When the etch step (*N)2(*NH)SiF + HF(g) + NH3(g) → (*N)2SiF2 + *NH2 + NH3(g) (HF breaking the Si-N back bond (to *NH), with NH3 as the proton's relay) on a-Si3N4 (NH2 areal density = 4.3 nm⁻², NH areal density = 4.3 nm⁻²) (at the Si that starts bonded to F at 1.61, N at 1.70, N at 1.78 and N at 1.82 Å, whose 1.70 Å bond breaks, 1.16 nm² cell) is calculated with r2SCAN+rVV10 (remark: one patch of a glass that a learned potential made; one site of one small amorphous model; other bonds change too; the saddle covers only a later part of the step; the saddle may be that of another motion; the surface is metastable, as it has a lower form), the Si-F distance at the transition state (a bond that the reaction forms) is 1.63 Å, the N-H distance at the transition state (a bond that the reaction forms, shorter of two) is 1.00 Å, the N-H distance at the transition state (a bond that the reaction forms, longer of two) is 1.01 Å, the F-H distance at the transition state (a bond that the reaction breaks) is 5.94 Å, the N-H distance at the transition state (a bond that the reaction breaks) is 5.30 Å and the Si-N distance at the transition state (a bond that the reaction breaks) is 2.94 Å.